First-principles data

DFT (PBEsol) gives trisodium hexafluoroaluminate in No. 146 a largest longitudinal piezoelectric stress coefficient e of 0.94 C/m², a largest longitudinal piezoelectric strain coefficient d of 24.7 pC/N, a largest longitudinal piezoelectric voltage coefficient g of 244.8 mV m/N, a largest piezoelectric shear coefficient of any cut of 24.0 pC/N, a hydrostatic piezoelectric coefficient of 11.7 pC/N and a largest coupling k² of a plate's longitudinal thickness vibration of 17.2 %.
r2SCAN meta-GGA predicts that ZnGaON in No. 156 has a largest longitudinal piezoelectric stress coefficient e of 1.08 C/m², a largest longitudinal piezoelectric strain coefficient d of 5.4 pC/N, a largest longitudinal piezoelectric voltage coefficient g of 56.0 mV m/N, a largest piezoelectric shear coefficient of any cut of 9.3 pC/N, a hydrostatic piezoelectric coefficient of 0.2 pC/N and a largest coupling k² of a plate's longitudinal thickness vibration of 4.2 %.
r2SCAN meta-GGA predicts that barium orthotitanate in No. 42 has a largest longitudinal piezoelectric stress coefficient e of 5.12 C/m², a largest longitudinal piezoelectric strain coefficient d of 59.0 pC/N, a largest longitudinal piezoelectric voltage coefficient g of 72.8 mV m/N, a largest piezoelectric shear coefficient of any cut of 120.3 pC/N, a hydrostatic piezoelectric coefficient of 28.3 pC/N and a largest coupling k² of a plate's longitudinal thickness vibration of 28.7 %.
DFT (PBEsol) predicts that Li3BiBrCl5 in No. 1 has a largest longitudinal piezoelectric stress coefficient e of 0.22 C/m², a largest longitudinal piezoelectric strain coefficient d of 9.5 pC/N, a largest longitudinal piezoelectric voltage coefficient g of 94.8 mV m/N, a largest piezoelectric shear coefficient of any cut of 17.0 pC/N, a hydrostatic piezoelectric coefficient of 4.3 pC/N and a largest coupling k² of a plate's longitudinal thickness vibration of 1.5 %.